Simulation summary

According to r2SCAN meta-GGA, monoclinic BaSrPdO3 in C2/m, no. 12 has a high-frequency dielectric constant ε_∞ of 5.33, an ionic permittivity of 9.43, a real part of the refractive index of 2.31, a double refraction of 0.360, a below-gap reflectance of 0.157 and an α_e of 13.8 Å³ per formula unit.
At the r²SCAN+U and HSE06 level, monoclinic NiMnP2O7 in C2, no. 5 shows a high-frequency dielectric constant ε_∞ of 3.01, an ionic permittivity of 6.77, a real part of the refractive index of 1.74, a double refraction of 0.022, a below-gap reflectance of 0.072 and an α_e of 11.5 Å³ per formula unit.
According to HSE06 hybrid DFT, monoclinic SrGaMoO5 in C2/c, no. 15 has a high-frequency dielectric constant ε_∞ of 4.99, a real part of the refractive index of 2.23, a double refraction of 0.560, a below-gap reflectance of 0.145 and an α_e of 14.7 Å³ per formula unit.
At the HSE06 hybrid DFT level, rosiaite-type manganese(II) antimonate shows a high-frequency dielectric constant ε_∞ of 3.68, a real part of the refractive index of 1.92, a double refraction of 0.163, a below-gap reflectance of 0.099 and an α_e of 12.4 Å³ per formula unit.